r²SCAN run on Ni₂Si (dinickel silicide) (Pnma), Mn impurity, chemical-potential range limited by precipitation of the pure elements or by vacancies forming spontaneously, without other compounds as competing phases (remark: not checked against measurements) finished: equilibrium interstitial diffusion activation energy Q in the Ni-rich limit, measured from its lowest-energy site = 4.89 eV, equilibrium interstitial diffusion activation energy Q in the Si-rich limit, measured from its lowest-energy site = 4.67 eV
r²SCAN run on RuSi (ruthenium monosilicide) (Pm3̄m), Re impurity, chemical-potential range limited by precipitation of the pure elements or by vacancies forming spontaneously, without other compounds as competing phases (remark: not checked against measurements) finished: equilibrium interstitial diffusion activation energy Q in the Ru-rich limit, measured from its lowest-energy site = 9.55 eV, equilibrium interstitial diffusion activation energy Q in the Si-rich limit, measured from its lowest-energy site = 9.82 eV